Computed values

Y₂HfO₅ (space group Cmcm) | DFT (r2SCAN) | wavenumber of the highest-lying longitudinal polar phonon 771 cm-1